Formula & Symmetry & Theory & Density of states within about 0.2 eV of the Fermi level [states/eV per atom] \\
\hline
monoclinic platinum palladium nickel silicide PtPd$_2$NiSi$_4$ & Pm & PBEsol & 0.263 \\